Simulation summary

Formula	Space group	Method	Remark	Result	observed
In₄PdNiBa₂	Amm2, orthorhombic	r2SCAN	-	imaginary part of the interband dielectric function at 0.5 eV 60; imaginary part of the interband dielectric function at 0.75 eV 41; imaginary part of the interband dielectric function at 1 eV 32; imaginary part of the interband dielectric function at 1.25 eV 22; imaginary part of the interband dielectric function at 1.5 eV 16; imaginary part of the interband dielectric function at 2 eV 12	-
Y₁₃Lu₃O₂₄	C2, monoclinic	r2SCAN	-	G 67.6 GPa; E 176 GPa; ν 0.31; density ρ 5.82 g cm⁻³; bulk modulus 152 GPa; Ranganathan–Ostoja-Starzewski anisotropy index 0.11	-
TaZr₃Sc₄N₈	R-3m, rhombohedral	r2SCAN	-	imaginary part of the interband dielectric function at 3 eV 2.0; imaginary part of the interband dielectric function at 5 eV 5.2	-
AlZn₃	C2/m, monoclinic	r2SCAN	-	shortest Zn–Zn distance 2.66 angstrom; minimum zinc–aluminum bond distance d_min 2.67 angstrom	-
AlTa₄C₃ MAX phase	-	r2SCAN	metallic, and in good metals electrons carry most of the heat	electronic contribution to the thermal conductivity at room temperature (Wiedemann–Franz law) 15 W/m·K; ratio of bulk to shear moduli (K/G) 1.55; longitudinal acoustic velocity 6.02 km s⁻¹; transverse wave speed c_T 3.54 km s⁻¹; average speed of sound 3.93 km s⁻¹; θ_Debye 500 K; minimal lattice thermal conductivity (k_min) 1.3 W/m·K	transverse speed of sound 3150 m/s (β)
GaAu₈Mg₂	Immm, orthorhombic	r2SCAN	-	calculated band-gap energy 0.00 eV	-
LiBa2Cu3Sb4	P-4m2	r2SCAN	-	ε_1 at 633 nm 6.2; imaginary permittivity ε″ at 633 nm 6.0	-
ScCl	R-3m	r²SCAN+rVV10	-	CIELAB lightness L* 65; redness (a*) -6; CIE b* 8; C* 10	-
CaLa3S4	Pm-3m	r²SCAN+rVV10	-	5d orbital population per La atom (occupied states) 2.1; 4f orbital population per La atom (occupied states) 0.2; mean energy of the filled lanthanum 4f states measured from the Fermi level -2.74 eV; 3p orbital population per S atom (occupied states) 4.7; mean energy of the filled sulfur 3p states measured from the Fermi level -4.69 eV	-
Gd2CuO4	Cmce	r2SCAN	-	magnetization M 0.00 Bohr magnetons per atom	-
C4H14N3O12S2Tb	P-1	r²SCAN+rVV10	-	VB1–VB2 splitting 0.00 eV	-
Ga₈Ag₃Tb₃	Immm, orthorhombic	r2SCAN	-	Fermi-level density of states 0.20 per eV per atom	-